DFT results

[revPBE] Fe3Co4 [R-3m, rhombohedral], [11-20] axis strained uniaxially by +2.4%: calculated band-gap energy = 0.00 eV
[PBE] Nd2Zn3Tl3 [Pmmm, orthorhombic], (010) plane strained biaxially by +1.6%: calculated band-gap energy = 0.00 eV